We ran TASK on a V_O + NH complex near the a-HfO₂/a-In₂O₃ interface (0.0 Å into the amorphous HfO2 from interface 1) (remark: one site in one model; one charge is only metastable; the glass itself may hold the carrier; the passivant doesn't stay bonded at the defect; the defect moves or rebonds away from this site; includes a wider rearrangement of the stack; its depth differs with its charge; the same calculation in HSE06 missed its lab check) and found that its +6/+5 trap level above the valence band edge of amorphous In₂O₃ is -0.05 eV.